## dehydrated amorphous SiO$_{2}$ with strained, exposed Si sites and 1.4 free OH/nm², C atom (bonded to 3 H and C; 0.4 Å above the adsorbate-free surface's top heavy atom) of intact adsorbed SiMe3(NEt2), surface coverage 0.69 nm⁻²
HSE06 ΔSCF on r2SCAN+rVV10 geometries results
remark: not checked against measurements; one small patch, and a learned potential made the glass; the surface is metastable, as it has a lower form
core-level C 1s binding-energy shift (relative to C bonded to 3 H and C in gaseous SiMe3(NEt2)): 0.28 eV